Calculated properties

## AlN, gallium-boron pair (Ga$_{Al}$–B$_{Al}$), charge +1, spin 1/2, about C1 symmetry, nucleus: Al with 4 N at 1.87 to 1.90 Å, 1.9 Å from the atom with the most spin
r²SCAN on HSE06 geometries results
remark: the isotropic part lacks core polarization
a$_{iso}$(²⁷Al): -25.4 MHz
²⁷Al dipolar hyperfine coupling b (A$_∥$ = a$_{iso}$ + 2b): 1.18 MHz

## α-Al2O3 (space group R-3c), Ga on Al's site next to Zn on Al's site, charge 0, spin 1/2, about C1 symmetry, nucleus: Al with 6 O at 1.83 to 1.98 Å, 1.88 Å from the atom with the most spin
r²SCAN on HSE06 geometries results
remark: HSE06, which gave the structure, may spread the hole too far; the isotropic part lacks core polarization
a$_{iso}$(²⁷Al): -17.1 MHz
²⁷Al dipolar hyperfine coupling b (A$_∥$ = a$_{iso}$ + 2b): 0.88 MHz